First-principles data

## Si-terminated bare CoSi2(111) surface (outermost trilayer Si-Co-Si), F atom (bonded to Si of the surface) of reacted hexafluorobutadiene (split into C4F5 (on Co and Si) and F (on Si)), coverage 0.91 per nm²
PBEsol ΔSCF on r²SCAN+rVV10 geometries results
remark: not checked against measurements; other products may be lower
core-level shift (CLS) of F 1s, after addition of the surface's pre-adsorption work function, with respect to F bonded to C and 1.35 Å from its heavy neighbour in the free C4F6 molecule: -3.93 eV

## rutile-type TiO2 with 4 Te substituted for Ti per 8 formula units, one quasi-random cell, stress-free, space group P1, the ideal rutile cell's axes a ≤ b
PBEsol on r²SCAN+rVV10 geometries results
remark: this method missed its lab check; functionals give different forms of the rutile cell
high-frequency dielectric constant along a: 6.16
high-frequency dielectric constant along b: 6.23
high-frequency dielectric constant along c: 7.10

## CH3Cl adsorbed on Si-terminated NiSi2(111)
optB88-vdW//rev-vdW-DF2 results
remark: the same calculation in rev-vdW-DF2 missed its lab check
surface binding energy of the adsorbate, Eb (negative if bound): -0.31 eV
E_f [CH4(g)/HCl(g)/H2(g) reference]: 0.52 eV

## reaction between Si(CH3)(OSiH3)3 and H3PO4 in aqueous solution giving Si(CH3)(OSiH3)2(OP(O)(OH)2) and SiH3(OH), undissociated molecules at 1 mol/L in pure water, no explicit solvent
LC-ωPBE-D3(BJ)/SMD//B3LYP-D4 results
remark: checked against only a few measurements
reaction free energy at 25 °C: 6.7 kJ mol⁻¹

## AlN (wurtzite), Mg content 25% and Ta content 12.5% of cation sites, stress-free, one quasi-random Al30Mg12Ta6N48 cell, single domain
r2SCAN results
remark: the same calculation in r2SCAN+rVV10 missed its lab check
piezoelectric strain coefficient d33: 12.4 pm/V
piezoelectric strain coefficient d31: -4.4 pm/V
piezoelectric strain coefficient d15: -2.7 pm/V
d33,f piezo coefficient of a clamped thin film (c-axis direction): 8.33 pm/V

## W5Si3 (I4/mcm)
PBEsol results
a-axis length: 9.5968 Å
unit-cell parameter c: 4.9295 Å
measured: a = 9.601 Å (tetragonal)

## α-cristobalite SiO2(101) at a coverage of 4.9 F/nm², recoil ejection of SiF from the surface, kick along the outward normal to the group SiF as a whole, which has 3 Si-O bonds to the surface and whose Si lies 1.45 Å below the highest atom, 1.63 nm² cell at 0 K
RPBE on r²SCAN geometries results
remark: not checked against measurements
energy cost of removing a neutral SiF group with both fragment and surface held rigid: 14.74 eV

## layered hexagonal (held flat) AlN with In on 8.33% of the cation sites, clamped to the wurtzite phase's (0001) plane at 0% biaxial strain, one quasi-random Al44In4N48 cell
PBEsol results
remark: the same calculation in HSE06 missed its lab check
calculated bandgap energy (counting any defect levels): 2.86 eV

## amorphous In-Ga-Zn oxide (In:Ga:Zn = 1:1:2), O atom (bonded to 1 In, 1 Ga and 1 Zn; 3.01 Å from the defect) at an O vacancy (charge 0; the missing O was bonded to 2 In and 2 Zn; nearest metals Zn at 1.7 Å, In at 2.2 Å, In at 2.6 Å, Zn at 3.0 Å and Ga at 3.1 Å)
HSE06 on r²SCAN geometries results
remark: such values missed their lab check; a learned potential made the glass
C_Q(¹⁷O): 7.17 MHz

## wurtzite AlN (P63mc), P on Al's site, charge -3, spin 1/2, about C1 symmetry, nucleus: P with 1 N at 1.81 Å and 3 Al at 2.43 to 2.55 Å, part of the defect and with the most spin
DD-PBE0 on HSE06 geometries results
remark: this charge is never the stable one; the isotropic part lacks core polarization
isotropic component of the phosphorus-31 hyperfine tensor: 389 MHz
³¹P anisotropic hyperfine coupling constant b (A∥ = a + 2b): 216 MHz

## CH adsorbed on the Al-terminated (110) surface of γ-TiAl
rev-vdW-DF2 results
net Bader charge of the adsorbate: -1.84 e
ΔΦ upon adsorption (1 adsorbate per 1.37 nm²): -0.11 eV
largest harmonic frequency of the adsorbed species: 2930 cm^-1

## protolytic equilibrium [Ce(SO4)2(H2O)5] ⇌ H⁺ + [Ce(SO4)2(OH)(H2O)3]⁻ + H2O in aqueous medium, ligand, in any protonation state: sulfate
PBE0-D3(BJ)/SMD//B3LYP-D4 with 12 explicit outer waters results
remark: the same calculation in ωB97M-V/SMD missed its lab check; the method's mean absolute error on like measurements is 2.2 log units
pK_a at 25 °C: 0.4

## gas-phase reaction SbCl2(SMe) → SbCl2 + SMe
a collision-limit estimate on CCSD(T)//PBE0-D3(BJ) results
remark: not checked against measurements
log₁₀ of the upper-bound high-pressure-limit rate coefficient in s⁻¹ at 200 °C: -8.3
log₁₀ of the upper-bound high-pressure-limit rate coefficient in s⁻¹ at 300 °C: -3.7
log₁₀ of the upper-bound high-pressure-limit rate coefficient in s⁻¹ at 400 °C: -0.4

## W(NtBu)2(NMe2)2 adsorbed on Si(111), with one H on each top Si atom, coverage 0.65 per nm², intact
rev-vdW-DF2//r²SCAN+rVV10 results
remark: not checked against measurements
adsorption energy, negative when adsorption is favourable: -0.57 eV

## the reaction CH2CHCHCH2O* + O* → CH2CHCCH2O* + OH* on Ru(10-15)
harmonic transition-state theory on optB88-vdW//rev-vdW-DF2 results
remark: the same calculation in rev-vdW-DF2 missed its lab check on barriers
lg(kf/s⁻¹) at 200 °C, site-normalised, unit coverages: -6.9
lg(kf/s⁻¹) at 300 °C, site-normalised, unit coverages: -3.4
lg(kf/s⁻¹) at 400 °C, site-normalised, unit coverages: -1.0
log₁₀(k_−1/s⁻¹), reverse step, per site with θ = 1 for each reacting adsorbate, T = 300 °C: 0.5

## out-diffusion of nitrogen at the Al-terminated (001) surface of θ-CuAl2, the most weakly bound atom of an adsorbed layer of 9.6 N atoms/nm² (7 per cell), with the others left on the surface, from its most stable site 2.15 to 4.3 Å deep to that up to 2.15 Å deep
r²SCAN+rVV10 on rescaled rev-vdW-DF2 geometries results
remark: not checked against measurements; the layer reconstructs the surface, and other reconstructions may be lower; a whole plane shifted sideways, so it may depend on the slab's size; metastable, as a structure with another adatom moved lies lower; a lower minimum on the inner side makes the barrier from there higher; the saddle leads to a state with another adatom moved
overall activation barrier Ea (not ZPE-corrected): 1.24 eV

## Ruddlesden-Popper Ca2ZrO4, stress-free, space group Pbca, the ideal Ruddlesden-Popper cell's axes a ≤ b, single domain at 0 K and fixed strain
PBEsol results
zero-frequency relative permittivity along a: 24.7
b-axis static dielectric constant: 24.7
static dielectric constant along c: 15.7

## free pair of neutral krypton and xenon atoms, lowest electronic state found, head-on collision, by centre-of-mass energy
scalar-relativistic Hartree-Fock results
remark: the same calculation in r2SCAN missed its lab check on noble gases' repulsion below 80 eV
classical turning point at 1000 eV: 0.699 Å
classical turning point at 3000 eV: 0.4883 Å

## AbA-BcB-AbA-CaC-AcA-stacked 5-layer WS2, sites lettered from the bottom, anions in capitals
r²SCAN+rVV10 results
lattice constant (fixed at the monolayer value): 3.173 Å

## TiN(001)/amorphous ZrO2/TiN(001) with an excess of 5.2 O atoms nm⁻², O atom (bonded to 2 Ti at 1.90 to 2.03 Å and 1 Zr at 2.11 Å; 1.8 Å into the amorphous ZrO2 from the electrode's outer plane) in a stack
LAK ΔSCF on r²SCAN geometries results
remark: atoms' shifts narrowly missed their lab check; one small model of the interface; the oxide's binding energies are probably too high
O 1s XPS peak position in binding energy (EF = 0, calibrated to one measured peak): 529.50 eV

## HfZrO4 (Pc), Cu incorporated on the Hf sublattice (CuHf), net spin 3 μB at charge +2 and 4 μB at charge +1, in a metastable form at charge +1
HISS results
remark: the same atoms are lower as another defect; one charge is never the lowest (negative U); such values missed their lab check
vertical luminescence energy for conduction-band electron capture, initial defect charge +2: 3.96 eV

## gas-phase reaction Hf(N(CH3)2)3Cp → Hf(CH3NCH2)(N(CH3)2)Cp + HN(CH3)2
RPBE//PBE0-D3(BJ) results
remark: the same calculation in ωB97M-V missed its lab check on main-group barriers; the saddle lies below the separated products
enthalpy of activation at 298 K for a single step: 126.5 kJ mol⁻¹

## bare W(110), reaction Ta(NtBu)(NMe2)3 → Ta(NtBu)(NMe2)2* + NMe2* (Ta(NtBu)(NMe2)3 = (tert-butylimido)tris(dimethylamido)tantalum) at a full inhibitor layer of (dimethylamino)trimethylsilane (bound by SiMe3(NMe2) → SiC5H14N* + ½ H2; 2.0 per nm²), 1.48 nm² cell
r²SCAN+rVV10 results
remark: the inhibitors move aside, over an unknown barrier
TS bond length of the reacting Ta–N pair: 2.87 Å
TS bond length of the reacting N–W pair: 2.43 Å

## the gas-phase reaction Mo((CH3)3CN)2(N(CH3)2)2 → MoH((CH3)3CN)2(N(CH3)2) + CH3NCH2
r²SCAN-D4//PBE0-D3(BJ) results
remark: the same calculation in ωB97M-V missed its lab check on main-group barriers
enthalpy of activation at 298 K for a single step: 190.2 kJ mol⁻¹

## monoclinic HfO2 (P2_1/c), O monovacancy next to an O monovacancy (VO–VO), in its lowest form at each charge
DD-r²SCAN results
remark: the supercell may bias an open shell's anisotropy; not checked against measurements
strain derivative of the defect formation energy, dE_f/dε, for biaxial tension in the (001) plane, q = +1, EF at the VBM: 39 meV/%
first derivative of the defect formation energy with respect to tensile strain, [100] uniaxial stress, q = +1, Fermi level pinned at the top of the valence band: 35 meV/%

## Pb2ZrTiO6 (R3m), Al on Ti's site
r2SCAN results
number of unpaired electrons in the 0 charge state: 1
number of unpaired electrons in the -1 charge state: 0.0

## RuCl2⁻ formation by electron attachment to gas-phase RuHCl2 with loss of a neutral hydrogen atom
ωB97M-V//ωB97X-D3(BJ) results
remark: not checked against measurements
thermochemical onset at 0 K: -0.49 eV

## hydrogen interstitial (H_i) in amorphous Ga2O3, 180-atom sample no. 5
HSE06 + transition-state theory with r²SCAN prefactors results
remark: a learned potential made the glass; the activation energy is too high, to judge by measurements
log10 D (cm²/s) at 100 °C, EF at the CBM, with trapping in charge state -1: -24.6
log10 D (cm²/s) at 200 °C, EF at the CBM, with trapping in charge state -1: -19.5
log10 D (cm²/s) at 300 °C, EF at the CBM, with trapping in charge state -1: -16.2
log10 D (cm²/s) at 400 °C, EF at the CBM, with trapping in charge state -1: -13.9

## free pair of neutral silicon and rubidium atoms, lowest electronic state found
scalar-relativistic r²SCAN results
highest occupied molecular orbital energy at a separation of 1.1 Å: -2.79 eV
highest occupied molecular orbital energy at a separation of 1.2 Å: -2.82 eV
highest occupied molecular orbital energy at a separation of 1.3 Å: -2.87 eV
highest occupied molecular orbital energy at a separation of 1.4 Å: -2.90 eV
highest occupied molecular orbital energy at a separation of 1.5 Å: -2.92 eV
highest occupied molecular orbital energy at a separation of 1.6 Å: -2.90 eV

## gas-phase dissociative ionization e⁻ + SnCl3(SMe) → SnCl2(SMe) + Cl⁺ + 2 e⁻
B2GP-PLYP-D3(BJ)//ωB97X-D3(BJ) results
remark: not checked against measurements
thermochemical onset at 0 K: 16.40 eV

## a-In-Zn-O (cation ratio In:Zn = 1:3), O atom (bonded to 1 In and 3 Zn; 3.01 Å from the defect) at an O vacancy (charge 0; the missing O was bonded to 1 In and 3 Zn; nearest metals Zn at 1.7 Å, In at 1.9 Å, Zn at 1.9 Å, Zn at 2.2 Å and Zn at 3.0 Å)
r2SCAN results
remark: such values missed their lab check; a learned potential made the glass; it may ionize in a larger cell; the sign means little, as η is near 1
C_Q(¹⁷O): 2.19 MHz
EFG tensor asymmetry: 0.98

## the gas-phase dissociative ionization e⁻ + FeI(CO)3 → Fe(CO)3 + I⁺ + 2 e⁻
B2GP-PLYP-D3(BJ)//ωB97X-D3(BJ) results
remark: not checked against measurements; includes a large, rough spin-orbit shift; a ground state's spin is unsure; spin-contaminated
thermochemical onset at 0 K: 12.88 eV